First-principles data

crystal; symmetry; system; functional; calculated band gap [eV]
potassium tetrafluorogallate; I4/mcm; lattice fixed to that of KAuF4; DFT (PBE); 4.54
B2FeNi; Pmn21; ε_biax = +2% in the (001) plane; r2SCAN meta-GGA; 0.00